First-principles data

HSE06 gives the germanium–beryllium complex (Ge_Ga–Be_Ga) in β-gallium oxide (charge +1, spin 1/2, on the Ga site with 4 O at a mean 1.84 Å and the Ga site with 4 O at a mean 1.84 Å, about C1 symmetry, nucleus: Ga with 6 O at 1.91 to 2.12 Å, 2.12 Å from the atom with the most spin) (remark: the isotropic part lacks core polarization) a principal ⁶⁹Ga hyperfine value (smallest in size) of -42.5 MHz, a principal ⁶⁹Ga hyperfine value (middle in size) of -42.9 MHz and a principal ⁶⁹Ga hyperfine value (largest in size) of -44.8 MHz.

HSE06 gives Be on Ga's site next to Mn on Ga's site in wurtzite GaN (space group P63mc) (charge +1, spin 1, about Cs symmetry, nucleus: Ga with 4 N at 1.92 to 2.02 Å, 3.16 Å from the atom with the most spin, mean of 2 alike) (remark: the isotropic part lacks core polarization) a principal ⁶⁹Ga hyperfine value (smallest in size) of 34.1 MHz, a principal ⁶⁹Ga hyperfine value (middle in size) of 34.3 MHz and a principal ⁶⁹Ga hyperfine value (largest in size) of 40.0 MHz.